Computed values

## tetragonal PrIrAl$_4$Si$_2$ (space group P4/mmm, No. 123)
r²SCAN results
remark: 4f moments left out
total magnetic moment per atom: 0.00 μB per atom

## monoclinic Cu$_3$TaTeSe$_2$S (space group Cm, No. 8)
r²SCAN results
mass density: 6.18 g cm⁻³
formation energy with respect to competing phases: 0 meV/atom
cohesive energy (E$_{coh}$): 4.30 eV/atom

## orthorhombic Ba$_2$CuZn (space group Amm2, No. 38), (001)-oriented surface
r²SCAN results
remark: on the second side of (001), N next to Ba, H to Ba and Cu
dissociative adsorption barrier of gas-phase NH$_3$ (r2SCAN): 0.29 eV
dissociation barrier of adsorbed NH$_3$ (r2SCAN): 0.80 eV
NH$_3$ dissociation TS energy (r2SCAN): 0.29 eV

## monoclinic SrMo(PO$_4$)$_2$ (space group C2/m, No. 12)
r2SCAN+U results
bulk modulus B$_0$: 72 GPa

## orthorhombic YInSe$_3$ (space group Cmc2$_1$, No. 36)
the RPA on formation and cohesion (on r2SCAN's orbitals) results
formation energy in the random phase approximation: -1.40 eV/atom
cohesive energy E$_{coh}$ from ACFDT-RPA: 4.17 eV/atom

## orthorhombic Cr$_2$B$_3$ (space group Cmcm, No. 63)
GGA-PBEsol results
calculated electronic band gap: 0.00 eV

## orthorhombic Mn$_3$GaAl$_2$ (space group Cmmm, No. 65)
r²SCAN results
average vacancy-set energy: 1.51 eV

## triclinic NbSi$_7$O$_{16}$ (space group P1, No. 1)
r²SCAN results
formation enthalpy: -2.91 eV/atom